hexagonal La₂O₃, La-site Ni (Ni_La), charge -1, spin 1, about C3v symmetry, nucleus: Ni with 4 O at 2.00 to 2.03 Å, part of the defect and with the most spin / HSE (remark: not checked against measurements) / nickel-61 quadrupolar coupling constant CQ: 17.7 MHz / nuclear quadrupole coupling asymmetry η: 0.00